Computed values

At the r2SCAN+rVV10 level, the removal of one surface atom as SiI2(g) on initially bare Si(111), with adatoms and rest atoms (2×2), after adsorbing 1.3 I per nm² (1.53 nm² cell) (remark: not checked against measurements; a rebuilt layer, which a real surface needn't reach; an upper bound) shows a lowest removal energy found among the sites, with any ligands supplied by the surface of 4.93 eV.